| crystal | space group | case | theory | remark | result | measured |
|---|---|---|---|---|---|---|
| CaxY1−xMo6S8 (x = 0.5) | R-3 | substitutionally disordered alloy | r²SCAN | - | atomic volume 18.5 Å³/atom | - |
| monoclinic zirconium oxide | P2_1/c | Al_{Zr} defect, in the growth that favours it most | r2SCAN with HSE06 band edges | further charges may be stable | charge-state +2 formation energy (E_F at the VB maximum) 1.35 eV; charge-state +1 formation energy (E_F at the VB maximum) 2.12 eV; charge-state 0 formation energy (E_F at the VB maximum) 2.71 eV; charge-state -1 formation energy (E_F at the VB maximum) 3.83 eV | - |
| CuxAg1−xAlS2 (x = 0.125) | I-42d | substitutionally disordered alloy | r²SCAN | - | ΔE_mix 5.9 meV atom⁻¹; regular-solution coefficient of the mixing energy 0.214 eV per shared site; density 3.85 g/cm³; deviation from Vegard's law, (V − V_Vegard)/V_Vegard -0.1 % | - |
| orthorhombic Y3AlO6 | Cmc2_1 | Mg_{Y} defect, site 8b at 0.19 0.39 0.04, in the growth that favours it most | r2SCAN with HSE06 band edges | - | defect formation energy with E_F halfway between the VBM and CBM 0.08 eV | - |
| orthorhombic Na2LuMoO4(PO4) | Ibca | H_{i} defect, in the growth that favours it most | r2SCAN with HSE06 band edges | further charges may be stable | charge-state +1 formation energy (E_F at the VB maximum) -2.61 eV; charge-state 0 formation energy (E_F at the VB maximum) 1.93 eV; charge-state -1 formation energy (E_F at the VB maximum) 6.38 eV | - |
| trigonal potassium tellurite | P-3 | self-localized electron | r²SCAN | - | self-trapping energy 0.63 eV; energy level below the conduction band minimum 1.70 eV; lattice distortion energy 1.07 eV | - |
| zincite (zinc(II) oxide) | - | Au_{Zn} defect | r2SCAN with HSE06 band edges | - | zero-phonon line for hole capture in charge state -1 1.64 eV; relaxation energy for hole capture in charge state -1 0.47 eV; average phonon energy ⟨ħω⟩ for hole trapping at a defect of charge -1 45 meV; classical barrier height E_b for nonradiative h⁺ capture at q = -1 0.75 eV; PL peak position for radiative hole capture by the -1 charge state 1.18 eV; free-to-bound emission linewidth at room temperature (hole capture in charge state -1) 0.41 eV | - |
| SbSe2 | C2/m | (111) surface, ending in Se over Se and Sb | r2SCAN+rVV10 | - | scalar surface stress ½ Tr f (positive if tensile) -0.2 N/m | - |
| diamond-cubic germanium | Fd-3m | nearest-neighbor Bi_{Ge}–F_{i} pair | HSE06 | - | defect magnetic moment μ in the q = 0 state 0 Bohr magnetons | - |
| SrC2-II | C2/c | - | r²SCAN | - | enthalpy of formation -0.14 eV atom⁻¹ | SrC2 (tetragonal, I4/mmm): formation enthalpy -84.5 kJ/mol (298 K) |
| CoSbS | Pbca | (010) surface, ending in Sb over Co, from the bulk band edges | HSE06 | - | electron affinity 4.22 eV | - |
| monoclinic Sr3Al2As4 | C2/c | Al_{i} defect | r2SCAN+rVV10 with HSE06 band edges | - | zero-phonon line for hole capture in charge state +1 0.92 eV; relaxation energy for hole capture in charge state +1 0.35 eV; average phonon energy ⟨ħω⟩ for hole trapping at a defect of charge +1 22 meV; S (Huang–Rhys, lower bound) for h⁺ capture at q = +1 15.7; classical barrier height E_b for nonradiative h⁺ capture at q = +1 0.23 eV; PL peak position for radiative hole capture by the +1 charge state 0.57 eV | - |
| (110) tetragonal B2AsP surface | P-4m2 | outermost layer a half-occupied layer of B, subsurface AsP, from the bulk band edges | r²SCAN | - | electron affinity 3.54 eV | - |
| (100) orthorhombic BaDy2NiO5 surface | Immm | outermost layer BaDy2NiO5, subsurface BaDy2NiO5 | r2SCAN+U | 4f levels left out | energy of the lowest unoccupied surface state below the CBM 0.19 eV; scalar surface stress ½ Tr f (positive if tensile) 1.1 N/m | - |
| Fe2B | Fddd | (010) surface, ending in Fe over Fe2B2 | r²SCAN | - | scalar surface stress ½ Tr f (positive if tensile) 2.6 N/m | - |
| cubic ordered Si0.5Ge0.5 | F-43m | Pd interstitial migration, ordered zinc-blende, q = 0 | HSE06 | - | energy barrier for three-dimensional migration 0.30 eV | - |